Computed values

| Crystal | Theory | Work of separation [J/m²] | Shortest film–substrate distance [Å] | V_CPD [eV] |
|---|---|---|---|---|
| film of ζ-Fe2N-type ditungsten carbide (010) on tetragonal tantalum dioxide (100) | r²SCAN+rVV10 | 3.02 | 1.96 | 0.33 |